DFT results

Ta2SiC in R-3m / vdW-DF / DOS within ~0.2 eV of E$_F$ 0.654 states/eV per atom / average Fermi velocity 5.147 10⁵ m/s
La$_2$CuAl$_7$ in P4mm / HSE06 hybrid DFT (remark: doubtful: the average over energy may be far from the value at the Fermi level itself, and can even change the other way) / DOS within ~0.2 eV of E$_F$ 0.309 states/eV per atom
CaYCdAg in F$\bar{4}$3m / r2SCAN meta-GGA / DOS within ~0.2 eV of E$_F$ 0.696 states/eV per atom / average Fermi velocity 5.280 10⁵ m/s / polarization-averaged intraband plasma energy 4.901 eV / product of resistivity and electron mean free path, averaged over directions 12.68 10⁻¹⁶ Ω m²
ScZr$_3$Ga$_2$ in P$\bar{4}$m2 / MS0 / DOS within ~0.2 eV of E$_F$ 0.735 states/eV per atom
LaCoNiB$_2$ in I$\bar{4}$m2 / DFT (PBEsol) / DOS within ~0.2 eV of E$_F$ 0.443 states/eV per atom / arithmetic mean of the Voigt and Reuss shear moduli 84.47 GPa / Hill-averaged Young's modulus 212.0 GPa / elastic stiffness coefficient c$_{11}$ 263.3 GPa / elastic stiffness coefficient c$_{12}$ 102.9 GPa / elastic stiffness coefficient c$_{13}$ 97.19 GPa
LaIr$_5$Al$_2$ in I4/mmm / HSE06 hybrid DFT / DOS within ~0.2 eV of E$_F$ 0.373 states/eV per atom / arithmetic mean of the Voigt and Reuss shear moduli 115.4 GPa / Hill-averaged Young's modulus 293.0 GPa / elastic stiffness coefficient c$_{11}$ 356.0 GPa / elastic stiffness coefficient c$_{12}$ 140.6 GPa / elastic stiffness coefficient c$_{13}$ 145.2 GPa
Ti$_3$Rh in Pm$\bar{3}$m / DFT-LDA / DOS within ~0.2 eV of E$_F$ 1.789 states/eV per atom / average Fermi velocity 2.628 10⁵ m/s
TaZnSi$_2$ in P4/mmm, lattice fixed to that of TaZnAl$_2$ / WC / DOS within ~0.2 eV of E$_F$ 0.645 states/eV per atom
CuGeP2 in I-42d / PBEsol+SOC / DOS within ~0.2 eV of E$_F$ 0.495 states/eV per atom
WTa$_2$S$_5$Te in P3m1 / rVV10 / DOS within ~0.2 eV of E$_F$ 0.795 states/eV per atom
Hf$_5$AlC$_2$ in P$\bar{6}$m2 / WC / DOS within ~0.2 eV of E$_F$ 0.390 states/eV per atom
D022 VNi$_3$ in I4/mmm / r2SCAN meta-GGA (remark: doubtful: the average over energy may be far from the value at the Fermi level itself, and can even change the other way) / DOS within ~0.2 eV of E$_F$ 0.616 states/eV per atom
VRhSb in F$\bar{4}$3m, at a pressure of 7.5 GPa / HSE06 hybrid DFT / DOS within ~0.2 eV of E$_F$ 0.433 states/eV per atom / DOS spin polarization near E$_F$ 49.94 % / maximum site-projected spin moment 1.416 μB
SrZnGa in Imm2 / r2SCAN+D3(BJ)+SOC / DOS within ~0.2 eV of E$_F$ 0.413 states/eV per atom
Ba$_2$IrCu in R3m, (0001) in-plane biaxial strain of -1.5% / DFT (PBEsol) / DOS within ~0.2 eV of E$_F$ 0.509 states/eV per atom / total energy per atom referenced to zero strain 5.134 meV/atom / mean in-plane stress σ$_∥$ (positive = tensile) -1.661 GPa
Mo$_5$Ru$_3$ in P4/mmm, lattice fixed to that of Ta$_5$Ru$_3$ / r2SCAN+SOC / DOS within ~0.2 eV of E$_F$ 1.258 states/eV per atom
IrO2 in P42/mnm, +2% uniaxial strain along [100], other dimensions held / r2SCAN meta-GGA / DOS within ~0.2 eV of E$_F$ 0.496 states/eV per atom / total energy per atom referenced to zero strain 4.449 meV/atom / σ$_{uniaxial}$ (tensile > 0) 6.593 GPa
NbW$_5$Ta$_2$ in I4/mmm, lattice fixed to that of NbW$_5$Mo$_2$ / r2SCAN+SOC / DOS within ~0.2 eV of E$_F$ 0.431 states/eV per atom
Sc$_3$Sn in P6$_3$/mmc / HSE06 hybrid DFT / DOS within ~0.2 eV of E$_F$ 1.195 states/eV per atom
Hf$_2$SnSb$_3$ in P$\bar{4}$m2 / r2SCAN+SOC / DOS within ~0.2 eV of E$_F$ 0.323 states/eV per atom
NbCd$_2$Ag in P4/mmm / mBEEF / DOS within ~0.2 eV of E$_F$ 0.535 states/eV per atom / average Fermi velocity 5.488 10⁵ m/s
ZrMo$_2$C in P6$_3$/mmc / r2SCAN meta-GGA / DOS within ~0.2 eV of E$_F$ 0.695 states/eV per atom
Pd$_3$Zn in Pm$\bar{3}$m / r2SCAN meta-GGA (remark: doubtful) / DOS within ~0.2 eV of E$_F$ 0.903 states/eV per atom / average Fermi velocity 3.426 10⁵ m/s
Ta$_2$Mo$_2$CN$_3$ in Pm / r2SCAN meta-GGA / DOS within ~0.2 eV of E$_F$ 0.254 states/eV per atom
Sr2BiCl2 in I4/mmm / r2SCAN meta-GGA / DOS within ~0.2 eV of E$_F$ 0.213 states/eV per atom
BaPdAu$_2$ in R$\bar{3}$m / BEEF-vdW / DOS within ~0.2 eV of E$_F$ 0.570 states/eV per atom / average Fermi velocity 5.021 10⁵ m/s / polarization-averaged intraband plasma energy 4.665 eV / free-carrier plasma energy in the ab plane 5.421 eV / Drude plasma energy ħω_p along the c axis 2.554 eV / product of resistivity and electron mean free path, averaged over directions 14.66 10⁻¹⁶ Ω m²
Sc$_2$Zn in I4/mmm / HSE06 hybrid DFT / DOS within ~0.2 eV of E$_F$ 0.650 states/eV per atom / average Fermi velocity 2.977 10⁵ m/s
Ta$_4$CP$_2$N in P$\bar{3}$m1, lattice fixed to that of V$_4$CP$_2$N / WC / DOS within ~0.2 eV of E$_F$ 0.391 states/eV per atom
Cu$_3$Sn$_4$ in C2/m, applied [100]–[010] shear of +2.25% / r2SCAN+D3(BJ)-ATM / DOS within ~0.2 eV of E$_F$ 0.337 states/eV per atom / total energy per atom referenced to zero strain 1.102 meV/atom / stress in shear 0.772 GPa
BaMgPdCd in R3m / HSE06 hybrid DFT / DOS within ~0.2 eV of E$_F$ 0.535 states/eV per atom / average Fermi velocity 6.144 10⁵ m/s / arithmetic mean of the Voigt and Reuss shear moduli 13.51 GPa / Hill-averaged Young's modulus 35.74 GPa / elastic stiffness coefficient c$_{11}$ 64.84 GPa / elastic stiffness coefficient c$_{12}$ 33.19 GPa
MnPtNi$_4$ in Cmmm / DFT (PBEsol) / DOS within ~0.2 eV of E$_F$ 1.038 states/eV per atom / DOS spin polarization near E$_F$ -32.17 % / arithmetic mean of the Voigt and Reuss shear moduli 105.2 GPa / Hill-averaged Young's modulus 271.9 GPa / maximum site-projected spin moment 3.270 μB / Poisson's ratio (Hill) 0.293
MgScZnGa in Pmmm / HISS / DOS within ~0.2 eV of E$_F$ 0.263 states/eV per atom / average Fermi velocity 9.170 10⁵ m/s